ωB97M-V//r2SCAN+rVV10 gives the reaction O-H* + Hf(NMe2)4 → O-Hf(NMe2)3* + HNMe2 (Hf(NMe2)4 = tetrakis(dimethylamido)hafnium) at a full inhibitor layer of p-toluidine (bound by toluidine + OH* → C7H8N* + H2O; 4.2 per nm²), less one molecule per cell, on non-crystalline HfO2 with 6.7 surface OH groups per square nanometer (lateral cell area: 1.19 nm²) (remark: not checked against measurements; one patch of a glass that a learned potential made) an overall reaction energy, separated reactants to separated products of -0.32 eV. optB88-vdW//r2SCAN+rVV10 gives the reaction [C6H5N]H* + NiCp2 → [C6H5N]Ni(C5H5)* + CpH (NiCp2 = bis(cyclopentadienyl)nickel) at a full inhibitor layer of aniline (bound by aniline → C6H6N* + ½ H2; 1.9 per nm²), less one molecule per cell, on bare Ru(0001) surface (lateral cell area: 1.57 nm²) (remark: not checked against measurements) an overall reaction energy, separated reactants to separated products of -1.33 eV. rev-vdW-DF2//r2SCAN+rVV10 predicts that the reaction Mo(PhEt)2 → Mo(PhEt)* + PhEt (Mo(PhEt)2 = bis(ethylbenzene)molybdenum) on TiN(111) with θ(O) = 1 at the next N sites and θ(H) = 1/3 on top of the O (lateral cell area: 1.62 nm²) (remark: not checked against measurements) has an overall reaction energy, separated reactants to separated products of 0.17 eV. optB88-vdW//r2SCAN+rVV10 predicts that the reaction N-H* + Hf(NEtMe)4 → N-Hf(NEtMe)3* + HNEtMe (Hf(NEtMe)4 = tetrakis(ethylmethylamido)hafnium) on α-cristobalite SiO2(101) slab terminated with NH2 at 4.9 groups/nm² (lateral cell area: 1.63 nm²) (remark: not checked against measurements; the slab has a lower form; the surface is metastable, as it has a lower form) has a ΔEr for forming the adsorbed products from the non-interacting reactants of -1.39 eV, an overall reaction energy, separated reactants to separated products of -0.86 eV and a by-product desorption energy of 0.53 eV.